When the reaction AlH3(N(CH3)3)* → AlH3* + N(CH3)3* on Rh(111) precovered with 1.9 acac per nm² (1.57 nm² cell, acac: acetylacetonate) is calculated with harmonic transition-state theory on RPBE//rev-vdW-DF2 (remark: the barrier may be too high, as the path starts above the reactants' lowest state; only an estimate, as no saddle converged; may be too fast, as any rise to the separated fragments isn't counted), the log10 of the reactive sticking coefficient at 300 °C, neglecting site blocking by the layer is -7.8.
When the reaction Ru(acac)2(CO)2* → Ru(acac)2(CO)* + CO* on Ru(0001) predosed with 23.9 B per nm² (1.59 nm² cell, acac: acetylacetonate) is calculated with harmonic transition-state theory on optB88-vdW//rev-vdW-DF2 (remark: the same calculation in rev-vdW-DF2 missed its lab check on clean surfaces' barriers; the barrier may be too high, as the path starts above the reactants' lowest state; the saddle has no imaginary mode on a rigid slab; the surface itself rearranges; the search may have missed a lower arrangement of the layer; may be too fast, as any rise to the separated fragments isn't counted), the log10 of the fraction of gas-phase collisions with the surface that lead to reaction at 300 °C is -0.3.
We ran harmonic transition-state theory on RPBE//rev-vdW-DF2 on the surface reaction Ir(acac)(CO)2* -> Ir(CO)2* + acac* on the (211) surface of Ir precovered with 7.7 CO per nm² (1.82 nm² cell, acac: acetylacetonate) (remark: may be too fast, as any rise to the separated fragments isn't counted) and found that its log10 of the reactive sticking coefficient at 300 °C, neglecting site blocking by the layer is -24.9.
When the H-abstraction step Mo((CH3)3CN)2(N(CH3)2)2* → Mo(CH3C(CH2)(CH3)N)((CH3)3CN)(N(CH3)2)2* + H* on Mo(321) with a NH precoverage of 9.0 per nm² (slab area 1.67 × 10⁻¹⁴ cm² per cell) is calculated with harmonic transition-state theory on RPBE//rev-vdW-DF2 (remark: the barrier may be far too high, as the path may not begin at the reactant's lowest pose; the search may have missed a lower arrangement of the layer; any barrier to entering the layer is left out; may be too fast, as any rise to the separated fragments isn't counted), the log10 of the reactive sticking coefficient at 300 °C, neglecting site blocking by the layer is -27.7.